3C-SiC (F4̄3m), Fe_Si, 3C polytype, charge +1, spin 1/2, about D2d symmetry, nucleus: Si with 4 C at 1.88 to 1.92 Å, 3.09 Å from the atom with the most spin, mean of 4 alike
functional: HSE06
remark: the ground state is unsure; may be spin-contaminated
net spin on the atom (in its Voronoi cell): 0.010 electrons
net s spin on the atom (in its PAW sphere): 0.003 electrons
net p spin on the atom (in its PAW sphere): 0.007 electrons
net d spin on the atom (in its PAW sphere): -0.001 electrons

baddeleyite-type HfO₂, Agᵢ, charge +2, spin 1/2, about Ci symmetry, nucleus: Hf with 7 O at 2.04 to 2.22 Å, 2.99 Å from the atom with the most spin, mean of 2 alike
functional: r²SCAN on HSE06 geometries
net spin on the atom (in its Voronoi cell): -0.005 electrons